Simulation summary

AsSe2, neutral v_{Se} (next to 1 As) in a sheet, 30-atom supercell, Se-rich conditions
functional: r2SCAN
E_form: 0.87 eV

AgCa5 in C2/m, neutral v_{Ca} (12-fold site), 36-atom supercell, Ca-rich conditions
functional: r2SCAN+SOC
remark: doubtful: it includes the strain energy of another functional's geometry
E_form: 1.10 eV